ωB97X-D3(BJ) run on intermediate formed when TiI4 undergoes gas-phase ligand exchange with AlH3 to yield TiHI3 and AlH2I, singlet, with both the old and the new bonds finished: Ti–I distance (bond broken in the reaction) = 2.96 Å, Mayer bond index of the Ti-I bond that the reaction cleaves = 0.47, Al–H distance (bond broken in the reaction) = 1.67 Å, Mayer bond index of the Al-H bond that the reaction cleaves = 0.54, Ti–H distance (bond formed in the reaction) = 1.87 Å, Ti-H MBO (bond formed on reaction) = 0.40
transition-state theory on HSE06-D3(BJ)//r²SCAN+rVV10 run on amorphous Al2O3 with 7.2 OH per nm², reaction O-H* + Hf(NMe2)4 → O-Hf(NMe2)3* + HNMe2 (Hf(NMe2)4 = tetrakis(dimethylamido)hafnium) at a full inhibitor layer of aniline (bound by aniline + OH* → C6H6N* + H2O; 4.5 per nm²), less one molecule per cell,, 1.11 nm² cell, gas at 10 Pa (remark: not checked against measurements; from a constrained structure, not a true saddle; one patch of a glass that a learned potential made; the slab has a lower form; with estimated vibrations) finished: log10[k(250 °C)/s⁻¹] for the adsorbed precursor state reacting = -35.0
HSE06 on r²SCAN geometries run on amorphous InGaZnO4 (cooled at 270 K/ps), O atom (bonded to 2 In and 1 Ga; 3.05 Å from the defect) at an O vacancy holding one H (charge +1; as H on metal; the missing O was bonded to 1 In, 1 Ga and 1 Zn; nearest metals Ga at 1.8 Å, Zn at 1.9 Å, In at 2.2 Å, Zn at 3.2 Å and Ga at 3.2 Å) (remark: such values missed their lab check; a learned potential made the glass) finished: nuclear quadrupole coupling constant C_Q of ¹⁷O = 4.95 MHz
ωB97M-V//PBE0-D3(BJ) run on gas-phase reaction Ga(OEt) → GaH + MeCHO (remark: not checked against measurements; the saddle lies below the separated products) finished: single-step enthalpy barrier at 298 K = 162.1 kJ mol⁻¹, ΔG‡ (298 K, 1 bar), one step = 157 kJ mol⁻¹, ΔG‡ (500 K, 1 bar), one step = 153 kJ mol⁻¹, ΔG‡ (700 K, 1 bar), one step = 149 kJ mol⁻¹
rev-vdW-DF2 run on Ti(CH3)Cl on the γ-TiAl(110) surface terminated by Al finished: q_ads (Bader) = -0.49 e, adsorbate-induced work function change, one adsorbate per 1.37 nm² = -0.15 eV, wavenumber of the stiffest harmonic adsorbate mode = 2998 cm-1
DFT (r2SCAN) run on substitutional N at the O site in a-InGaZnO with In:Ga:Zn = 3:1:1, charge +1, as N bonded to an O, with O bonded to Zn at 1.98 Å, In at 2.11 Å, and N bonded to Zn at 1.98 Å, In at 2.14 Å, In at 2.20 Å (remark: a learned potential made the glass) finished: R_O-N = 1.499 Å, maximum harmonic wavenumber ν̃_max of the defect atoms, host held fixed = 825 cm-1, Bader charge on that O atom = -0.87 e, Bader charge on that N atom = -0.87 e
optB88-vdW//rev-vdW-DF2 run on SiBr3CH3(ads) on TiSi2(021) (C49 structure, Si termination, a < c < b) (remark: the same calculation in rev-vdW-DF2 missed its lab check) finished: adsorbate binding energy (negative = attractive) = -0.57 eV, formation energy with CH4(g), SiH4(g), HBr(g) and H2(g) as reference species = -2.89 eV
harmonic transition-state theory on RPBE//rev-vdW-DF2 run on scission of CHNH2* into CHNH* and H* on the (011) face of PtSi terminated by Si (axes b < a < c) finished: log10 of the forward rate coefficient in s⁻¹ at 200 °C = 6.4, log10 of the forward rate coefficient in s⁻¹ at 300 °C = 7.5, log10 of the forward rate coefficient in s⁻¹ at 400 °C = 8.3, log10 of the reverse reaction rate per site in s⁻¹ at unit coverages and 300 °C = 6.4
r²SCAN+rVV10 run on anatase-type TiO2 containing 1 interstitial H and 1 Ti-site Al for every 16 formula units, lowest arrangement found, stress-free, space group P1, the ideal anatase cell's axes a ≤ b (remark: not checked against measurements) finished: a = 3.769 Å, unit cell parameter b = 3.775 Å, lattice parameter c = 9.498 Å, cell volume per formula unit = 33.79 Å³, maximum deviation from 90° of the angles between lattice vectors = 0.1 deg
rev-vdW-DF2 run on PF3 adlayer on Si-terminated Mo3Si(110), 1.35 nm² cell (remark: not checked against measurements) finished: average adsorption energy per adsorbate at a coverage of 0.7 nm⁻² (negative if bound) = -1.44 eV, average adsorption energy per adsorbate at a coverage of 1.5 nm⁻² (negative if bound) = -1.44 eV, average adsorption energy per adsorbate at a coverage of 2.2 nm⁻² (negative if bound) = -1.43 eV, average adsorption energy per adsorbate at a coverage of 3.0 nm⁻² (negative if bound) = -1.40 eV, average adsorption energy per adsorbate at a coverage of 3.7 nm⁻² (negative if bound) = -1.34 eV, average adsorption energy per adsorbate at a coverage of 4.4 nm⁻² (negative if bound) = -1.29 eV
ωB97M-V//ωB97X-D3(BJ) run on the gas-phase dissociation AsOBr2⁻ → AsBr2⁻ + O (remark: not checked against measurements; a ground state's spin is unsure) finished: dissociation energy at 0 K = 5.58 eV
DFT-PBEsol run on polar Pca2₁ phase of Hf0.5Zr0.5O2 with 3.12 cat.% Mg and compensating vacancies on 1.56% of O sites, (111) film at -1% biaxial strain, one quasi-random Zr16Hf15MgO63 cell, single domain, axis 1 the long one and 3 along the polarization as counted from fluorite (remark: not checked against measurements) finished: piezoelectric charge constant d33,f of a clamped film, perpendicular to the film plane = -2.42 pm/V
r²SCAN+rVV10 run on single Mn atom on freestanding graphene containing a C monovacancy at 6% biaxial tension, where it lands finished: Bader charge of Mn = 1.12 e, local magnetic moment on the Mn atom from Hirshfeld partitioning = 2.88 μ_B, total spin moment M_tot = 3 μ_B, d_min(Mn–C) = 1.86 Å
ωB97M-V//r²SCAN+rVV10 run on amorphous SiO2 with 4.1 OH per nm², reaction O-H* + Ru(EtCp)2 → O-Ru(EtCp)* + EtCpH (Ru(EtCp)2 = bis(ethylcyclopentadienyl)ruthenium) at a full inhibitor layer of benzotriazole (bound by benzotriazole + OH* → C6H4N3* + H2O; 2.1 per nm²), less one molecule per cell,, 1.45 nm² cell (remark: not checked against measurements; one patch of a glass that a learned potential made; the reference layer relaxed to a lower form; the slab has a lower form) finished: TS energy relative to separated reactants = 1.05 eV, activation barrier from the adsorbed state = 2.06 eV, final-state energy with products adsorbed, relative to reactants at infinite separation = 0.35 eV, reaction energy from the separated reactants to the separated products = 1.54 eV
DFT-PBEsol run on alpha-Ga2O3 [R-3c], Zn atom occupying a Ga lattice site, charge -1 finished: separation between the zinc atom and each of its 3 nearest oxygen atoms = 1.98 Å, spring constant along the Zn–O axis for each of the 3 nearest O atoms = 5.5 eV/Å², d(Zn–O) for the 4th–6th nearest O atoms = 2.22 Å, Zn–O stretching force constant for the 4th to 6th nearest O atoms = 0.5 eV/Å²
HISS run on an O vacancy holding two H in amorphous In-Ga-Zn oxide (In:Ga:Zn = 2:3:1) (remark: a learned potential made the glass; not checked against measurements) finished: standard deviation σ among sites of the smallest one-hop energy barrier for converting two metal-bonded hydrogen atoms into one metal-bonded hydrogen atom and a hydroxyl at charge 0 = 0.69 eV
r²SCAN-D4/SMD//B3LYP-D4 run on Si(OH)-Si bond cleavage on model Si(100) (under the dimer of a Si9 cage, H caps, etchant: OH⁻, solvent: water), 3 further explicit waters, etchant at 1 mol/L, associative path (remark: this method missed its lab check) finished: relative Gibbs energy of the pre-reactive complex (25 °C, separated reactants as zero) = -23.1 kJ mol⁻¹, ΔG at 25 °C from the separated reactants to the first transition state (Si–O bond formation with hydrogen transfer) = 33.9 kJ mol⁻¹, ΔG for forming the first intermediate, an adduct, from the separate reactants at 25 °C = 3.1 kJ mol⁻¹, Gibbs free energy of TS2 (Si–Si bond cleavage) relative to the separated reactants at 25 °C = 13.6 kJ mol⁻¹, ΔG of the second intermediate vs. separated reactants (bond broken, new group bound to the center, 25 °C) = -13.5 kJ mol⁻¹, Gibbs energy ΔG of transition state 3 (hydrogen transfer step) with respect to infinitely separated reactants at 25 °C = -12.7 kJ mol⁻¹
DFT (LDA) run on CaHfO3 with the perovskite structure, (110) film at 0% biaxial strain, space group P-1, pseudocubic axes a ≤ b, single domain at 0 K and fixed strain (remark: not checked against measurements) finished: effective dielectric constant perpendicular to the film plane over a ±1 MV/cm field range = 34.9, induced OOP polarization at a bias field of 1 MV/cm = 3.00 μC/cm2, out-of-plane Wst at 1 MV/cm = 1.50 J/cm³
DFT (r2SCAN) run on amorphous multicomponent oxide with In, Ga and Zn cations in a mole ratio of 5:1:3, O atom (bonded to 2 In and 2 Zn; 2.70 Å from the defect) at an O vacancy (charge +2; the missing O was bonded to 4 In; nearest metals In at 2.1 Å, In at 2.4 Å, In at 2.5 Å, In at 2.6 Å and Zn at 3.7 Å) (remark: not checked against measurements; a learned potential made the glass; without the cell's charged background, about 0.2 eV higher per unit of positive charge; with the core hole its sign may differ) finished: initial-state O 1s core-level shift (CLS) from the mean O binding energy in the defect-free film = 0.56 eV, initial-state oxygen 1s core-electron binding energy minus that of the same atom without the defect = 0.22 eV
r²SCAN+rVV10 run on polar Pca2₁ phase of ZrO2 with 6.25 cat.% Al and compensating vacancies on 1.56% of O sites, (001) film at +2% biaxial strain, one quasi-random Zr30Al2O63 cell (remark: not checked against measurements; the polar phase is strongly distorted) finished: one third of the trace of the static dielectric tensor at fixed strain = 29.9, static dielectric constant perpendicular to the film plane at constant strain = 35.0, average high-frequency dielectric constant ε∞ = 4.92, static relative permittivity εr along the long axis a at constant strain = 21.6, static dielectric constant along b at fixed strain = 33.1, static dielectric constant along the polar c axis at fixed strain = 35.0
RPBE//r²SCAN+rVV10 run on bare Ru(0001), reaction MoOCl4 → MoOCl3* + Cl* (dissociative adsorption), 1.01 nm² cell (remark: not checked against measurements) finished: energy change from the separated reactants to the product, at the best site located = -2.65 eV
r²SCAN ΔSCF on r²SCAN+rVV10 geometries run on bare TiN (100) substrate, C atom (bonded to H, 2 C and Hf; one of 5 alike) of intact adsorbed HfCp(NMe2)3, coverage 0.86 per nm² (remark: not checked against measurements) finished: initial-state part of the C 1s shift (relative to C bonded to H, 2 C and Hf in gaseous HfCp(NMe2)3, after adding the adsorbate-free surface's work function) = 0.19 eV
r²SCAN-D4//PBE0-D3(BJ) run on the gas-phase reaction AlMe2(OiPr) + HF → AlMe2F + iPrOH (remark: not checked against measurements) finished: reaction enthalpy change, ΔH_rxn (298 K) = -52.2 kJ mol⁻¹
HSE06 on r²SCAN geometries run on amorphous multicomponent oxide with In, Ga and Zn cations in a mole ratio of 2:1:1, O atom (bonded to 3 In and 1 Zn; 3.62 Å from the defect) at an O vacancy holding one H (charge +1; as H on metal; the missing O was bonded to 1 In, 1 Ga and 1 Zn; nearest metals Ga at 1.7 Å, Zn at 2.1 Å, In at 2.1 Å, In at 3.6 Å and In at 3.8 Å) (remark: such values missed their lab check; a learned potential made the glass) finished: nuclear quadrupole coupling constant C_Q of ¹⁷O = 3.23 MHz
r²SCAN with semicore states run on amorphous multicomponent oxide with In, Ga and Zn cations in a mole ratio of 2:1:2, O atom (bonded to 3 In and 1 Zn at 1.88 to 2.38 Å), defect-free, quenched sample 2 (remark: such values missed their lab check; a learned potential made the glass) finished: nuclear quadrupole coupling constant C_Q of ¹⁷O = 3.41 MHz
B2GP-PLYP-D3(BJ)//ωB97X-D3(BJ) run on gaseous P(CF3)3, name: tris(trifluoromethyl)phosphine (remark: not checked against measurements) finished: ionization energy (adiabatic) = 10.68 eV, EA_ad = 0.68 eV, anion VDE = 2.91 eV
PBE0-D3(BJ)/SMD//B3LYP-D4 with no outer waters run on octahedral-to-trigonal-bipyramidal coordination change from singlet [ZnI(H2O)5]⁺ to singlet [ZnI(H2O)4]⁺ in water, balanced by liquid water (remark: not checked against measurements) finished: standard-state Gibbs free energy change (25 °C) = -4.7 kJ mol⁻¹
optB88-vdW//rev-vdW-DF2 run on CH3C(CH3)O adsorbed on the Al-terminated Al3Ti(110) surface (remark: the same calculation in rev-vdW-DF2 missed its lab check) finished: adsorbate binding energy (negative = attractive) = -1.33 eV, ΔEf (vs. CH4(g), H2O(g), H2(g)) = 1.48 eV
scalar-relativistic Hartree-Fock run on two-atom system of uncharged Nb and Cd in free space, lowest electronic state found, spin-unrestricted (remark: unlike r2SCAN's) finished: net number of unpaired spins at a separation of 0.3 Å = 3, net number of unpaired spins at a separation of 0.45 Å = 5, net number of unpaired spins at a separation of 0.6 Å = 5, net number of unpaired spins at a separation of 0.7 Å = 5, net number of unpaired spins at a separation of 0.9 Å = 5, net number of unpaired spins at a separation of 1 Å = 5
DFT (r2SCAN) run on an O vacancy near the interface of amorphous HfO2 on amorphous In3GaZn2O8, 2.0 Å into the amorphous HfO2 from interface 1 (remark: one site in one model; shallow levels aren't counted; a lower structure may be missing) finished: charge state stable throughout the band gap of amorphous In3GaZn2O8 = 2 e
optB88-vdW//rev-vdW-DF2 run on MoO(C2H5)Cl2* → MoO(C2H4)Cl2* + H* on Mo(110) (remark: the same calculation in rev-vdW-DF2 missed its lab check) finished: transition-state energy relative to the adsorbed reactant = 0.61 eV
HSE06 (relaxed in HSE06) run on substitutional F at the O site in a-InGaZnO with In:Ga:Zn = 1:1:2, at an O site originally bonded to Zn at 1.92 Å, Zn at 1.95 Å, In at 2.11 Å, Fermi level at the conduction band minimum, against ½F2 and ½O2 (remark: a learned potential made the glass; not checked against measurements; one site in one model; includes a lasting rearrangement of the glass) finished: energy of formation for charge state -1 = -0.42 eV